compound, system, theory, remark, result
Co at the (21-31) TB in hcp Ru, Γ = 1/0.93 atoms/nm², DFT (r2SCAN), this method missed its lab check, segregation energy at the preferred site with respect to the substitutional position in bulk Ru (negative = exothermic) -0.51 eV
interfacial S in the Ru(0001)/β-Si3N4(0001) coincidence-lattice supercell, "solute substitution for Ru at a distance of 1.2 Å from the interface plane, one solute per 1.58 nm², 25:3 surface-cell coincidence, 30° rotation, strain on Si3N4 2.6% and 2.6%", DFT (r2SCAN), "not checked against measurements; an idealized interface, with no sites tried inside the Si3N4", "solute binding energy relative to a substitutional site in bulk Ru, negative if bound -1.77 eV"
Co at the Ru(0001)/Ta-terminated WC-type TaN(0001) coincidence interface, "solute occupying the most compressed Ru site, one per 1.01 nm², surface cells matched 16:13, rotated by 13.9°, TaN strained 2.2% and 2.2%", DFT (r2SCAN), "not checked against measurements; an idealized interface, with no sites tried inside the TaN", "solute binding energy relative to a substitutional site in bulk Ru, negative if bound -0.19 eV"
interfacial Cu at coincident Ru(0001)/w-AlN(000-1) (N-terminated), "solute coverage 1 atom per 0.76 nm², 4:3 coincidence cell, 30° rotation, AlN strained 0.5% and 0.5%", DFT (r2SCAN), "not checked against measurements; an idealized interface, with no sites tried inside the AlN", segregation energy at the preferred site with respect to the substitutional position in bulk Ru (negative = exothermic) -0.64 eV